Simulation summary

| crystal | space group | system | theory | remark | result |
|---|---|---|---|---|---|
| niobium metal | Im-3m | in tension along [111], other stresses relaxed | r2SCAN | past the first instability in r2SCAN | lateral strain ε_lat parallel to [1-10] at 30% axial extension -7.6 %; lateral strain ε_lat parallel to [1-10] at 32.5% axial extension -8.0 %; lateral strain ε_lat parallel to [1-10] at 35% axial extension -8.4 %; lateral strain ε_lat parallel to [1-10] at 36.4% axial extension -8.7 %; lateral strain ε_lat parallel to [1-10] at 37.5% axial extension -9.0 %; lateral strain ε_lat parallel to [1-10] at 40% axial extension -9.6 % |
| single tantalum adatom on copper (110) subjected to 3% in-plane biaxial compression | - | - | transition-state theory on PBEsol with r2SCAN+rVV10's prefactor | not checked against measurements; the adatom is metastable, as it's lower once it enters or rearranges the surface; the adatom is partly embedded, or the surface buckles under it; the prefactor is assumed, and may be tenfold off | site-exchange rate per path with a top-layer atom, 25 °C 6e+09 s⁻¹; site-exchange rate per path with a top-layer atom, 100 °C 2.4e+10 s⁻¹; site-exchange rate per path with a top-layer atom, 250 °C 1.1e+11 s⁻¹; site-exchange rate per path with a top-layer atom, 400 °C 2.6e+11 s⁻¹ |
| amorphous Si2N2O | - | reaction Si-N + H2S → Si-SH + H-N of one molecule with one Si-N bond, at one 1.73 Å bond picked as typical, with the attacked Si bonded to 1 O and 3 N, and the leaving N to 3 Si at angles of 108° and 111° to the bond | rev-vdW-DF2 on r2SCAN+rVV10 geometries | barely checked against measurements; a learned potential made the glass; probably about 0.2 eV too low, to judge by coupled cluster on molecules; the attacked bond doesn't fully break | energy of the transition state with respect to the separated reactants (free molecule and glass) 4.67 eV; barrier height from the molecule's lowest-energy configuration adjacent to the bond 4.58 eV |
| amorphous In-Ga oxide (In:Ga = 1:1) | - | In atom (bonded to 5 O; 3.98 Å from the defect) at an O vacancy with one H 3.7 Å away (charge -1; as H on metal; the missing O was bonded to 1 In and 2 Ga; the metals nearest to the vacant site are In at 1.5 Å, In at 2.0 Å, In at 2.4 Å, In at 3.3 Å and Ga at 3.3 Å) | r2SCAN | not checked against measurements; a learned potential made the glass; it may ionize in a larger cell; metals trap two of the electrons, and in HSE06 such forms are almost never as stable as charge +1; without the cell's charged background, about 0.2 eV higher per unit of positive charge; with the core hole its sign may differ | ΔEB(In 1s, initial state) with respect to the pristine-film In average -0.18 eV; initial-state chemical shift of the In 1s XPS binding energy from the same atom's defect-free value 0.12 eV |
| Si(100)-(2×1) with the dangling bond of every dimer atom saturated by one F | - | C atom (bonded to 3 H and N; one of 10 alike) of intact adsorbed Ta(NMe2)5, coverage 0.85 per nm² | PBEsol ΔSCF on r2SCAN+rVV10 geometries | not checked against measurements; at best metastable, as a reacted form is lower | C 1s core-level shift vs. C bonded to 3 H and N in gas-phase Ta(NMe2)5 0.27 eV |
| ordered Ga0.5Al0.5Sb | P-4m2 | lead-for-aluminum substitution (Pb(Al)), an ordered alloy | DD-RSH-CAM | this method missed its lab check on levels | 300 K emission peak width (FWHM) for capture of a VBM hole by the 0 charge state 0.19 eV |
| Co_4 cluster on the clean IrO2(110) surface | - | lowest flat-lying form | r2SCAN+rVV10 | the thin slab distorts | closest Co···Co contact within the cluster 2.35 Å; d_min(O_surf) 1.90 Å; qB(cluster) 2.37 e; net spin magnetisation of the cluster by Hirshfeld partitioning 9.2 μB; adhesion energy relative to the free cluster frozen in its supported geometry (positive = bound) 11.44 eV |
| 4H-silicon carbide | - | complex formed by a phosphorus-for-silicon substitution and a carbon-site vacancy (P(Si)–V(C)), on the quasi-cubic site of C and the quasi-cubic site of Si, net spin 1 μB at charge +2 and 0 μB at charge +1, in a metastable form at charge +1 | HSE06 | such values missed their lab check | Franck–Condon relaxation energy in charge state +2 after a vertical transition from charge state +1 0.46 eV; Huang-Rhys parameter for charge state +2, from the relaxed geometry of charge state +1 8.8; ħΩ (charge +2, +2/+1 configuration coordinate) 45 meV; Franck–Condon relaxation energy in charge state +1 after a vertical transition from charge state +2 0.45 eV; Huang-Rhys parameter for charge state +1, from the relaxed geometry of charge state +2 8.5; ħΩ (charge +1, +2/+1 configuration coordinate) 47 meV |
| HCOO adsorbed on Ru(0001) precovered with 1.3 cod per nm² | - | 1.59 nm² cell, cod: 1,5-cyclooctadiene | RPBE//rev-vdW-DF2 | the same calculation in rev-vdW-DF2 missed its lab check on clean surfaces | reaction energy to form it from the gases H2O, CH4 and H2 1.57 eV |
| hydroxylated α-Al2O3(0001), with 15.3 bridging OH per nm² | - | reaction O-AlMe(OiPr)* + O → O-AlMe(OCMe2)* + OH (hydrogen abstraction by a radical; following O-H* + AlMe2(OiPr) → O-AlMe(OiPr)* + CH4; the grafted Al is bonded to one O and one OH of the surface), 1.37 nm² cell | RPBE//r2SCAN+rVV10 | not checked against measurements; other bonds change too | final-state energy with the by-product desorbed, referenced to the isolated reactants -0.66 eV |
| fcc Rh Σ5 (001) twist grain boundary containing Cr | - | one solute atom per 0.72 nm² | r2SCAN | this method missed its lab check | segregation energy at the most stable site, relative to a substitutional site in bulk Rh (negative = favorable segregation) -0.08 eV |
| one Cl atom replacing one O atom in amorphous In-Ga-Zn oxide (In:Ga:Zn atomic ratio 10:1:1) | - | - | HSE06 (relaxed in HSE06) | a learned potential made the glass; not checked against measurements; the sites that gave a value needn't be typical | SD over sites of the energy of incorporation from ½Cl2 into an existing oxygen vacancy (charge 0 before, +1 after, Fermi level at the conduction band edge) 0.94 eV; SD over sites of the energy of incorporation from ½Cl2 into an existing oxygen vacancy (charge +2 before, +1 after, Fermi level at the conduction band edge) 0.29 eV |
| clean β-Si3N4(0001) surface | - | intact adsorbed RuCp2, coverage 0.67 per nm² | r2SCAN on r2SCAN+rVV10 geometries | the surface is metastable, as it has a lower form; partly dissociated, with a bond stretched by over 18% | vacuum-level shift upon adsorption (vs. the adsorbate-free surface) -1.39 eV |
| the reaction AlH3(N(CH3)3)* → AlH2(N(CH3)3)* + H* on Mo(110) precovered with 2.3 (Cp) per nm² | - | 1.75 nm² cell | harmonic transition-state theory on rev-vdW-DF2 | this method missed its lab check on clean surfaces' barriers; it may split as it lands; may be too fast, as any rise to the separated fragments isn't counted | base-10 logarithm of the forward reaction rate constant in s⁻¹ at 200 °C 12.4; base-10 logarithm of the forward reaction rate constant in s⁻¹ at 300 °C 12.6; base-10 logarithm of the forward reaction rate constant in s⁻¹ at 400 °C 12.7 |
| amorphous InGaZnO4 with 6.9 OH per nm² | - | reaction O-H* + O-Ta(NtBu)(NEt2)2* → (O)2Ta(NtBu)(NEt2)* + HNEt2 (later ligand exchange; following O-H* + Ta(NtBu)(NEt2)3 → O-Ta(NtBu)(NEt2)2* + HNEt2; the grafted Ta is bonded to two O of the surface), 1.16 nm² cell | RPBE//r2SCAN+rVV10 | not checked against measurements; one patch of a glass that a learned potential made | reaction energy ΔEr to the isolated products -0.37 eV; energy of reaction to the adsorbed products (desorption not included) 0.76 eV; E_des of the gaseous product -1.13 eV |
| Al(C2H5)3* on Al/Co-terminated CoAl(110) precovered with 4.4 Cl*/nm² | - | 0.91 nm² cell | rev-vdW-DF2 | the layer rearranges into a higher form than its reference, and a lower one may exist; an adsorbed state may be short-lived; it may split as it lands | net Bader charge of the adsorbate 0.26 e; Δφ on adsorption 0.00 eV; highest-frequency harmonic mode of the adsorbate 3025 1/cm |
| gallium(III) nitride | - | complex formed by a manganese-for-gallium substitution and a gallium-site vacancy (Mn(Ga)–V(Ga)), charge 0, spin 5/2, about Cs symmetry, nucleus: Ga with 4 N at 1.93 to 1.95 Å, 3.21 Å from the atom with the most spin, mean of 2 alike | DD-PBE0 on HSE06 geometries | may be spin-contaminated; the isotropic part lacks core polarization | gallium-69 contact hyperfine constant 11.4 MHz; b(⁶⁹Ga) (axial hf term, A∥ = a + 2b) 0.86 MHz |
| gaseous S(OiPr)2 | - | name: diisopropoxosulfur | binary-encounter-Bethe (BEB) theory on G0W0 levels//ωB97X-D3(BJ) | not checked against measurements | total electron-impact ionization cross section at 10 eV 0.282 Å²; total electron-impact ionization cross section at 12 eV 0.857 Å²; total electron-impact ionization cross section at 15 eV 2.93 Å²; total electron-impact ionization cross section at 20 eV 8.20 Å²; total electron-impact ionization cross section at 30 eV 16.1 Å²; total electron-impact ionization cross section at 50 eV 22.8 Å² |
| aqueous oxidation of the Ge-H bond of GeH2(SiH3)-H (a SiGe cluster model) by H2O2 with NH3 | - | 3 further explicit waters, etchant at 1 mol/L, its parts already together, one-step oxidation | ωB97M-V/SMD//B3LYP-D4 | this method missed its lab check | complexation free energy at 25 °C (reactant complex minus separated reactants) 27.4 kJ/mol; ΔG of the product complex vs. separated reactants (25 °C) -330.8 kJ/mol |
| bare Al(111) | - | ordered monolayer of the thiol C2H6S (R-SH → RS* + ½ H2, R = ethyl), 4.84 molecules per nm², 1 per cell | r2SCAN+rVV10 on rev-vdW-DF2 geometries | not checked against measurements; a thicker slab binds a little more weakly | SAM formation energy per molecule vs the unfunctionalized surface and gas-phase precursor (negative if exothermic) -1.22 eV |
| (101) surface of α-cristobalite SiO2 with 4.9 Q³ silanols/nm² | - | gain peak (mostly the symmetric C-H stretch of CH3 bonded to N) in the infrared difference spectrum (after less before, reacting groups only, field normal to the surface, 20 cm-1 line width) of the step Ge-O-H* + Hf(NMe2)4 → Ge-O-Hf(NMe2)3* + HNMe2 (earlier: GeCl4 binds at O-H and loses Cl as HCl, then H2O replaces the grafted group's Cl with OH, releasing HCl (three times)), 1.6 nm² cell | r2SCAN+rVV10 | such values missed their lab check in r2SCAN+rVV10; the product may have lower forms | harmonic vibrational wavenumber ν̃ 2936 1/cm |
| a-Ga-Zn-O (cation ratio Ga:Zn = 1:1) | - | O atom (bonded to 1 Ga and 3 Zn; to 1 Ga and 2 Zn without the defect; 2.04 Å from the defect) at interstitial H (charge -1; as a hydroxyl; nearest metals Ga at 2.5 Å, Zn at 2.6 Å, Zn at 2.8 Å, Zn at 2.8 Å and Ga at 3.1 Å) | r2SCAN | not checked against measurements; a learned potential made the glass; metals trap two of the electrons; includes a lasting rearrangement of the glass; without the cell's charged background, about 0.2 eV higher per unit of positive charge; with the core hole its sign may differ | ΔEB(O 1s, initial state) with respect to the pristine-film O average -0.31 eV; initial-state chemical shift of the O 1s XPS binding energy from the same atom's defect-free value 0.26 eV |
| monoclinic hafnia | - | complex formed by a fluorine-for-oxygen substitution and a niobium-for-hafnium substitution (F(O)–Nb(Hf)), charge +1, spin 1/2, on the O site with 3 Hf at a mean 2.08 Å, about C1 symmetry, nucleus: Hf with 7 O at 2.03 to 2.28 Å, 3.35 Å from the atom with the most spin | r2SCAN on HSE06 geometries | hardly checked against measurements for such a metal; the isotropic part lacks core polarization | A_iso(¹⁷⁷Hf) 11.4 MHz; ¹⁷⁷Hf dipolar HFC A_dip (A∥ = A_iso + 2A_dip) 0.47 MHz |
| clean Ag(111) single-crystal surface | - | ordered monolayer of the amine C12H27N (R-NH2 → RNH2*, R = dodecyl), 5.56 molecules per nm², 2 per cell | rev-vdW-DF2 | this kind of calculation missed its lab check; not every molecule is bonded to the surface | film thickness from the topmost atom of the uncoated substrate to the topmost atom of the monolayer, ignoring hydrogen 17.2 Å |